- dissociative attachment process e + FeO(OH) → O⁻ + Fe(OH) in the gas phase: ωB97M-V//ωB97X-D3(BJ) (remark: not checked against measurements; unsure, as CCSD(T) disagrees; a ground state's spin is unsure) thermochemical onset at 0 K 2.89 eV
- monoclinic ZrO$_2$ (P2$_1$/c), hydrogen-hydrogen pair ($\mathrm{H_{i}}$–$\mathrm{H_{i}}$), charge +1, spin 1/2, about C1 symmetry, nucleus: Zr with 7 O at 2.13 to 2.25 Å and 1 H at 2.39 Å, with the most spin: r²SCAN on HSE06 geometries (remark: hardly checked against measurements for such a metal; this charge is never the stable one; the orbital term is left out, and may be large; the isotropic part lacks core polarization; in a test radical the isotropic part was over 25% off the all-electron value) anisotropic component (A∥ − A$_{iso}$)/2 of the ⁹¹Zr hyperfine tensor -8.22 MHz